First-principles data

the gas-phase dissociation FeCl2(CO)⁻ → FeCl2⁻ + CO was studied in ωB97M-V//ωB97X-D3(BJ) (remark: not checked against measurements), where its 0 K dissociation energy equals 0.60 eV.
Within ωB97M-V//ωB97X-D3(BJ), gas-phase elimination of atomic bromine from RhOBr⁺ yielding RhO⁺ (remark: not checked against measurements; a ground state's spin is unsure) is found to have a 0 K dissociation energy of 1.43 eV.
the gas-phase dissociation SiMeI2⁺ → SiMeI + I⁺ was studied in ωB97M-V//ωB97X-D3(BJ) (remark: not checked against measurements), where its 0 K dissociation energy equals 5.17 eV.
Within ωB97M-V//ωB97X-D3(BJ), the gas-phase dissociation ZrF(NMe2)⁺ → ZrF + NMe2⁺ (remark: not checked against measurements; a ground state's spin is unsure; the ion is taken intact, though it has a lower isomer) is found to have a 0 K dissociation energy of 6.49 eV.
the gas-phase dissociation NBr⁻ (in loosely held pieces) → N + Br⁻ was studied in ωB97M-V//ωB97X-D3(BJ) (remark: not checked against measurements), where its 0 K dissociation energy equals 0.13 eV.
formation of the Mo(CO)5⁻ product ion from gas-phase Mo(CO)5(PF3)⁻ by PF3 loss was studied in ωB97M-V//ωB97X-D3(BJ) (remark: not checked against measurements), where its 0 K dissociation energy equals 0.32 eV.
the gas-phase dissociation Rh(iPr-amd)(CO)2⁺ → Rh(iPr-amd)(CO)⁺ + CO (iPr-amd: N,N'-diisopropylacetamidinato) was studied in ωB97M-V//ωB97X-D3(BJ) (remark: not checked against measurements), where its 0 K dissociation energy equals 1.71 eV.
the gas-phase dissociation FeH2(CO)⁺ (rearranged) → FeH2⁺ (rearranged) + CO was studied in ωB97M-V//ωB97X-D3(BJ) (remark: not checked against measurements; unsure, as CCSD(T) disagrees), where its 0 K dissociation energy equals 1.51 eV.
Within ωB97M-V//ωB97X-D3(BJ), cleavage of the free P(NH2) cation into P⁺ and a neutral NH2 fragment (remark: not checked against measurements) is found to have a 0 K dissociation energy of 6.10 eV.
the gas-phase dissociation SiCl3(OCH2CF3)⁻ → SiCl2(OCH2CF3)⁻ + Cl was studied in ωB97M-V//ωB97X-D3(BJ) (remark: not checked against measurements), where its 0 K dissociation energy equals 2.45 eV.
the gas-phase dissociation WCl5(OMe2)⁺ → WCl4(OMe2) + Cl⁺ was studied in ωB97M-V//ωB97X-D3(BJ) (remark: not checked against measurements; far from the other functionals), where its 0 K dissociation energy equals 7.33 eV.
the gas-phase dissociation Zr(OtBu)⁻ → Zr + OtBu⁻ was studied in ωB97M-V//ωB97X-D3(BJ) (remark: not checked against measurements; an atom's spin-orbit lowering may be too small), where its 0 K dissociation energy equals 3.44 eV.
the gas-phase dissociation HfBr(NMe2)3⁺ → HfBr(NMe2)2 + NMe2⁺ was studied in ωB97M-V//ωB97X-D3(BJ) (remark: not checked against measurements; a ground state's spin is unsure; the ion is taken intact, though it has a lower isomer), where its 0 K dissociation energy equals 5.58 eV.
the gas-phase dissociation InHMe⁺ → InMe + H⁺ was studied in ωB97M-V//ωB97X-D3(BJ) (remark: not checked against measurements), where its 0 K dissociation energy equals 8.65 eV.
the gas-phase fragmentation of RuO(OH)⁺ to O⁺ and neutral Ru(OH) was studied in ωB97M-V//ωB97X-D3(BJ) (remark: not checked against measurements), where its 0 K dissociation energy equals 10.48 eV.
the gas-phase dissociation InMe2Br⁺ → InMeBr⁺ + CH3 was studied in ωB97M-V//ωB97X-D3(BJ) (remark: not checked against measurements), where its 0 K dissociation energy equals 0.63 eV.